[r2SCAN meta-GGA] Sc₈PtAu₂ (C2/m, No. 12), Au–Pt antisite pair, charge: 0: energy to exchange two nearby atoms = 0.17 eV